formula	symmetry	system	theory	result
In4 Te3	R-3m	As substitutional on In (AsIn) (next to 6 Te), 1 in 16	DFT-r2SCAN	substitutional energy 1.1 eV
AlBP2	P3m1	-	DFT-PBE	calculated largest spacing between adjacent energy levels near the Fermi level 0.570 eV; calculated ε(lowest unoccupied) − ε(highest occupied) 0.570 eV